Computed values

With RPBE at r²SCAN's lattice, we obtain for interstitial N in HfZrO4 in Pc (polar orthorhombic phase, Hf and Zr in alternate (001) planes, charge +3, C1 symmetry) a ⟨d(N–O)⟩ over 3 O neighbors of the defect N of 1.438 angstrom.